Simulation summary

At the DFT-PBEsol level, Pt on Zr's site next to a vacancy of Zr in rock-salt ZrN (space group Fm-3m) (in the lowest form on its migration path) (remark: not checked against measurements) shows a relaxation volume of 2.4 Å³.

According to PBEsol ΔSCF on r2SCAN+rVV10 geometries, a B atom (bonded to 3 Cl, and to Ge of the surface) of intact adsorbed BCl3 on clean Ge(100)-p(2×2) with buckled dimers (coverage 0.78 per nm²) (remark: its lab check passed, but had no case like this; partly dissociated, with a bond stretched by over 18%; at best metastable, as a reacted form is lower; less sure, as electrons probably drifted into a level that the hole pulls down) has a core-level B 1s binding energy (from the vacuum level of the adsorbate-free surface, calibrated to one measured line) of 196.27 eV.

According to G0W0@ωB97X-D3(BJ)//ωB97X-D3(BJ), gaseous FeH (name: iron monohydride) (remark: not checked against measurements) has a binding energy of occupied level 7 (counted from the highest, with levels of like energy grouped) of 11.0 eV and a binding energy of occupied level 8 (counted from the highest, with levels of like energy grouped) of 11.6 eV.

At the PBE0-D3(BJ)//ωB97X-D3(BJ) level, the reactant complex of the gas-phase ligand exchange Ir(acac)(cod) + BCl3 → Ir(cod)Cl + BCl2OC(CH3)(CHC(CH3)(O)) (singlet; acac: acetylacetonate, cod: 1,5-cyclooctadiene) (remark: not checked against measurements) shows an enthalpy at 298 K relative to the separated reactants of -37.2 kJ/mol.